Computed values

crystal & case & method & remark & CBM depth below vacuum [eV] \\
\hline
Sb2Se2Te & sheet, +3% biaxial strain in its plane & DFT-PBEsol & doubtful & 5.25 \\